Simulation summary

Q: What does HSE06 give for BaMgThTiO6 [Pc]?
A: The theoretical E_g^dir is 4.83 eV.

Q: What does r2SCAN+rVV10 give for Pr4BiPdTe3 [R3m]?
A: The ω_p,mid/ω_p,max (principal values) is 1, the solar-weighted absorptance of a planar surface is 56 %, the luminous transmittance in daylight (10 nm film) is 53 %, the plasmonic figure of merit −ε′/ε″ at 633 nm is 0.00, the reflectivity R(λ = 633 nm) is 24 % and the ΔR between polarizations at 633 nm is 1 points.